* O interstitial close to the Si(111)/SiO2 interface, Δz = 0.6 Å into Si from interface 1, 2 Si bonded in the 0 state, 2 Si in the -2 state: TASK (remark: one site in one model; shallow levels aren't counted) q for all E_F within the Si band gap 0.00 e
* O interstitial close to the Si(001)/Al2O3 interface, 0.6 Å into the Si from interface 2, the lower (001) face of Si against Al2O3, bonded to 2 Si at charge 0, bonded to 2 Al at charge -2: TASK (remark: one site in one model; shallow levels aren't counted) q for all E_F within the Si band gap 0.00 e